Computed values

BaPbZr2O6 in P4/mmm, tetragonal | HSE | theoretical least direct gap 4.73 eV
TlAgCdSe2 in P21/m | HSE | theoretical least direct gap 1.07 eV
BaZrSiO5 in C2/c, monoclinic | r²SCAN | formation energy -3.38 eV per atom
Pu5Nb2O12 in C2/m, monoclinic | r²SCAN | capacity for Li down to 0.05 V 402 mAh/g | change of volume with Li down to 0.05 V 64 %